| compound | symmetry | theory | ω<sub>max</sub>(Γ) of the simulation cell [cm^-1] |
|---|---|---|---|
| rock-salt TiN | Fm-3m | MACE-MPA-0 (machine-learned potential) | 528.8 |